Computed values

MoO2 [Fm-3m] was studied in r2SCAN+U, where its calculated band gap Eg equals 2.91 eV. Within r2SCAN+rVV10, CsInAl2Br8 [R-3] is found to have a Br 4p PDOS per atom integrated over occupied states of 5.4 and a barycentre of the filled part of the Br 4p band referenced to the valence band edge Ev of -2.09 eV. Sc15C19 [P4/mnc] was studied in r2SCAN meta-GGA, where its calculated band gap Eg equals 0.00 eV. SrCu2P2 [I4/mmm] was studied in r2SCAN meta-GGA, where its density ρ equals 5.53 g/cm^3.